1. Cu2ZnSnSe3Te [Cm], biaxially strained by +2.4% in the (001) plane: DFT-HSE06 energy relative to the unstrained structure 6.014 meV atom⁻¹, mean in-plane stress (negative in compression) 1.588 GPa
2. Cs2H2FCl3 [Fmm2], uniaxially strained by +1.2% along [100]: DFT-PBEsol energy relative to the unstrained structure 0.175 meV atom⁻¹, uniaxial tensile stress (negative in compression) 0.173 GPa
3. V5Mo [P-3m1], biaxially strained by +1.2% in the (0001) plane: r2SCAN+D3(BJ)-ATM (remark: doubtful) energy relative to the unstrained structure 1.577 meV atom⁻¹
4. Heusler NbCo2Al [Fm-3m], +4.5% shear, axes [001] and [110]: PET-OMat-S (machine-learned potential) energy relative to the unstrained structure 9.029 meV atom⁻¹, τ 4.833 GPa
5. Cu2HgSiSe4 [I-42m], biaxially strained by -1.5% in the (001) plane: DFT-PBEsol energy relative to the unstrained structure 2.229 meV atom⁻¹, mean in-plane stress (negative in compression) -1.085 GPa
6. BaYCuS3 [Cmcm], +1.12% shear strain between [001] and [010]: DFT-PBEsol energy relative to the unstrained structure 0.095 meV atom⁻¹, τ 0.125 GPa
7. B2NP [I-42d], uniaxially strained by -2% along [100]: GFN1-xTB (tight binding) energy relative to the unstrained structure 4.349 meV atom⁻¹, uniaxial tensile stress (negative in compression) -7.980 GPa
8. ordered MgS0.2Se0.2Te0.6 [R3m], uniaxially strained by +1.6% along [0001]: PBEsol+D3(BJ) energy relative to the unstrained structure 1.206 meV atom⁻¹, uniaxial tensile stress (negative in compression) 0.868 GPa
9. GaPSSe3 [P1], biaxially strained by +0.5% in the (001) plane: DFT-PBEsol energy relative to the unstrained structure 0.066 meV atom⁻¹, mean in-plane stress (negative in compression) 0.086 GPa
10. Ba2SrAs2 [P-3m1], biaxially strained by -0.75% in the (0001) plane: DFT (LDA) energy relative to the unstrained structure 0.903 meV atom⁻¹, mean in-plane stress (negative in compression) -0.538 GPa
11. Sn2Pb3Se2Te3 [R3m], uniaxially strained by -1.6% along [1-100]: MACE-MPA-0 (machine-learned potential) energy relative to the unstrained structure 1.014 meV atom⁻¹, uniaxial tensile stress (negative in compression) -0.618 GPa
12. Rb2CdF2I2 [I4/mmm], -1% biaxial strain in the (001) plane: DFT-r2SCAN energy relative to the unstrained structure 1.221 meV atom⁻¹, mean in-plane stress (negative in compression) -0.691 GPa